Computed values

Formula & Space group & System & Method & Remark & Result \\
\hline
NbIr(001) & P4/mmm & Ir-terminated, with Nb beneath and, on the other side, Nb-terminated, with Ir beneath & DFT-r2SCAN & - & mean specific surface energy 3.20 J/m2; mean direction-averaged surface stress (tensile positive) 2.6 N/m \\
alpha-Al2O3 & R-3c & C on Al's site next to N on O's site & DFT-HSE06 & - & metastable triple donor level (3+/2+) above Ev 1.36 eV; metastable triple donor level (3+/2+) below Ec 6.75 eV; metastable double donor level (2+/+) above Ev 1.66 eV; metastable double donor level (2+/+) below Ec 6.45 eV; metastable donor level (+/0) above Ev 1.19 eV; metastable donor level (+/0) below Ec 6.92 eV \\
Sr7Zr(BO3)6(10-11) & R-3 & BO-terminated, with O beneath, from the bulk band edges & DFT-HSE06 & - & ionisation energy 7.3 eV \\
rhombohedral barium titanate(11-20) & - & terminated by a half-occupied layer of O, with BaTiO beneath, from the bulk band edges & DFT-HSE06 & - & ionisation energy 6.9 eV \\
Ca2Pd3Ge & R-3m & (01-12) surface, ending in PdGe over Ca & DFT-r2SCAN & - & vacuum work function 4.0 eV \\
SrIn2Se4 & Fddd & Sr vacancy, site 8b at 0.12 0.12 0.62 & r2SCAN+rVV10 with HSE06 band edges & - & number of unpaired electrons per defect of charge +2 0.00; number of unpaired electrons per defect of charge 0 0.00; number of unpaired electrons per defect of charge -1 1; number of unpaired electrons per defect of charge -2 0.00 \\
monoclinic hafnium oxide & - & In_Hf–V_O & DFT-HSE06 & - & metastable donor level (+/0) above Ev 3.78 eV; metastable donor level (+/0) below Ec 1.91 eV; metastable acceptor level (0/-) above Ev 3.26 eV; metastable acceptor level (0/-) below Ec 2.43 eV \\
MgCd4Te5 & R3m & In_Cd, Wyckoff position 3a (0, 0, 0.2) & DFT-HSE06 & further charges may be stable & donor level (+/0) above Ev 1.76 eV; donor level (+/0) below Ec 0.02 eV \\